DFT results

ordered Al0.25In0.75P (Cm) by B3LYP (remark: doubtful: it includes the strain energy of another functional's geometry) → mixing energy relative to InP and AlP in the P63mc structure 20.03 meV/atom